Formula & Symmetry & Case & Method & Migration barrier for Fe by vacancies along the easiest path [eV] \\
\hline
Sc$_{2}$Fe$_{3}$Ru & No. 194 & ion: Fe, by: vacancy, directions: 1 & r2SCAN (on a learned potential's structures, which DFT didn't relax again where its forces were small, with any size correction from that potential's own relaxations) & 1.23 \\